[r²SCAN] Cu substituting for Rh at the coincidence interface of RhAl(110) with O-terminated α-quartz SiO2(0001), one solute atom per 1.25 nm², matched at 10:6 surface cells, rotated by 0°, SiO2 strained by 0.9% and -1.1% (remark: not checked against measurements; an idealized interface, with no sites tried inside the SiO2; the partner has distorted; the conductor would break within itself first; the fracture surfaces are metastable; the bare oxygen-rich face may have a lower form): free-surface segregation energy from a substitutional site in bulk RhAl (negative if bound) (solute on the RhAl fracture surface) = -2.45 eV